compound; symmetry; functional; phonon contribution to the Helmholtz free energy (T = 50 K) [meV atom⁻¹]; phonon contribution to the Helmholtz free energy (T = 100 K) [meV atom⁻¹]; phonon contribution to the Helmholtz free energy (T = 200 K) [meV atom⁻¹]; phonon contribution to the Helmholtz free energy (T = 298 K) [meV atom⁻¹]; phonon contribution to the Helmholtz free energy (T = 600 K) [meV atom⁻¹]; phonon contribution to the Helmholtz free energy (T = 1000 K) [meV atom⁻¹]
rhombohedral Cs2I6O18Zr; R-3; DFT-r2SCAN; 59; 55; 40; 16; -94; -295
sodalite-type Al6O12Sr4Te; -; DFT-r2SCAN; 74; 71; 60; 42; -49; -223
κ-gallia; -; DFT-r2SCAN; 72; 71; 63; 49; -31; -191
triclinic AuF5Mg; P-1; DFT-r2SCAN; 54; 52; 38; 16; -89; -284
Sr4SbNTe; Cmcm; r2SCAN+rVV10; 24; 18; -8; -44; -201; -468
triclinic P4PdSi4; P1; DFT-r2SCAN; 55; 54; 44; 26; -69; -251
monoclinic B12C2Mg; C2/c; DFT-r2SCAN; 133; 133; 131; 127; 92; 0.0
monoclinic BiO6RuSr2; P21/c; DFT-r2SCAN; 49; 46; 32; 10; -100; -302